DFT results

According to r2SCAN+rVV10, CaCe₂Rb₂Se₆ (No. 12) has a hole effective mass along b of 1.6 m_0, a hole effective mass mh* at 4° from [100] of 2.3 m_0 and a hole effective mass at 4 degrees from the direction perpendicular to the ab plane of 5.7 m_0. According to r²SCAN, AlAuMn (No. 123) has a hyperbolic window width of 0.00 eV and a mean imaginary part of the interband dielectric function from 800 to 2500 nm of 36. According to r2SCAN+U, CoHgNpO₆ (No. 15) has a net magnetization of 0.00 Bohr magnetons per atom. At the r²SCAN level, Pt₂RhSi (No. 69) shows an average Bader charge of Pt of -0.57 e, an average Bader charge of Rh of -0.28 e and an average Bader charge of Si of 1.41 e. According to r2SCAN+rVV10, La₄NSb₂ (No. 139) has an Im ε_inter at ħω = 3 eV of 7.7 and an Im ε_inter at ħω = 5 eV of 8.6. At the r²SCAN level, Cr₄RhTa₅ (No. 123) shows a DOS at EF of 0.58 per eV per atom. According to r²SCAN, Ba4InIrO8 (Cmmm) has an Ir-projected spin moment magnitude from a calculation with spin-orbit coupling of 0.74 μ_B. According to r²SCAN, CoIrMn₂ (No. 119) has a mean imaginary part of the interband dielectric function from 800 to 2500 nm of 36. According to r²SCAN, AuPd₃ (No. 139) has an average volume of palladium atoms by Bader partitioning of 15.0 Å^3 and an average volume of gold atoms by Bader partitioning of 17.2 Å^3. According to r²SCAN, Cu₃Ge₄NiSr₂ (No. 115) has a bulk modulus K of 82 GPa. According to r2SCAN+rVV10, SrAgSeBr (R-3m) has a cell volume per atom of 28.6 Å³ per atom. According to r2SCAN with spin–orbit coupling, C₂₆H₃₀N₁₂O₈ (No. 2) has a valence-band spin splitting of 0.00 meV, a valence-band spin-splitting coefficient α of 0.00 eV Å, a conduction-band spin splitting of 0.00 meV and a CB spin-splitting coefficient α of 0.00 eV Å. According to r²SCAN, CuGaPdZn (No. 216) has an average Bader charge of Pd of -0.71 e, an average Bader charge of Cu of -0.04 e, an average Bader charge of Zn of 0.39 e and an average Bader charge of Ga of 0.37 e. According to r²SCAN, Ca₃N₈Ta₃W (No. 166) has a ΔEf of -1.23 eV per atom. According to r²SCAN, AgMnZr₂ (No. 123) has a cell volume per atom of 19.4 Å³ per atom. According to r²SCAN, MnSb (Pmma) has a manganese 3d occupation number per atom of 5.6, an occupied Mn 3d band center relative to the Fermi level of -3.29 eV, an antimony 5s occupation number per atom of 1.8, an occupied Sb 5s band center relative to the Fermi level of -9.47 eV, an antimony 5p occupation number per atom of 3.7 and an occupied Sb 5p band center relative to the Fermi level of -3.09 eV.